Simulation summary

| Formula | Symmetry | Functional | Result |
|---|---|---|---|
| MoCaBa2O6 | Fm-3m, No. 225 | r²SCAN+rVV10 | magnetization M 0.00 Bohr magnetons per atom |
| Sc2AgSbTe2 | P3m1, No. 156 | DFT (PBE) | formation energy from the elements -0.77 eV per atom |
| ScRhTe | F-43m | DFT (PBE) | calculated minimum direct band gap 0.38 eV |
| K2SnBi | Pbcm | r²SCAN+rVV10 | magnetization M 0.00 Bohr magnetons per atom |